Simulation summary

| formula | symmetry | case | theory | remark | result |
|---|---|---|---|---|---|
| GeSSe | P3m1 | - | PBE+D3(BJ) | - | K_0 40 GPa |
| MgHgSe₂ | R3m | - | LDA | - | atomic volume 26.6 A^3/atom |
| ZnCu | Pmma | - | PBE | without LO-TO splitting | top zone-centre optical mode 221 cm-1 |
| SnC₂O₆ | C222 | - | SevenNet-l3i5 (machine-learned potential) | without LO-TO splitting | top zone-centre optical mode 1113 cm-1 |
| Na₂Bi₂S₃Te | Cm | -0.8% uniaxial strain along [100] | PET-OMat-S (machine-learned potential) | - | atomic volume 26.6 A^3/atom |
| ScGe₂SbTe₅ | P3m1 | - | LDA | - | harmonic mean of the directional hole effective masses 0.107 m₀ |
| HfZr₂GeO₈ | Amm2 | - | r2SCAN | - | lattice parameter a 3.580 angstrom; lattice constant b 6.886 angstrom; lattice parameter c 10.68 angstrom; ρ 7.083 g cm⁻³; mean nearest-neighbor separation 1.957 angstrom |
| Heusler Ni₂CuSb | - | - | AM05 | - | N(E) within ~0.2 eV of E_F 0.489 states/eV per atom; average band velocity magnitude at E_F 6.408 10⁵ m/s |
| Ga₆Te₃Se₂S | - | two-dimensional (2D) nanosheet, +6% uniaxial strain along a shortest lattice vector, other dimensions held | PBE | - | calculated smallest direct gap 0.934 eV |
| Cs2MgMnF6 | R3m | - | PBE+U | - | magnetization M 0.00 μB per atom |
| KVS₂ | R3m | - | PBEsol | - | atomic volume 19.9 A^3/atom |
| SnSi₃C₂Ge₂ | Cm | - | PW91 | doubtful: it includes the strain energy of another functional's geometry | formation energy 0.31 eV/atom |
| Cu₂ZrP₂ | P3̄m1 | +1.6% biaxial strain in the (0001) plane | PBEsol | - | N(E) within ~0.2 eV of E_F 0.136 states/eV per atom; total energy per atom referenced to zero strain 6.205 meV per atom; mean in-plane stress σ_∥ (positive = tensile) 4.215 GPa |
| TiNbCo₃Al₃ | R3̄m | - | SCAN | doubtful: it includes the strain energy of another functional's geometry | formation energy -0.24 eV/atom |
| Al₂PSb | R3m | - | PET-OMAD-S (machine-learned potential) | without LO-TO splitting | top zone-centre optical mode 410 cm-1 |
| FeGa₂Te₄ | P4̄2m | - | SevenNet-0 (machine-learned potential) | not the ground state | frequency of the lowest Γ-point optical mode (negative values denote imaginary frequencies) 46.66 cm-1 |